formula & symmetry & theory & calculated density [g/cm^3] \\
\hline
Zn15In & P-6m2 & r2SCAN & 7.32 \\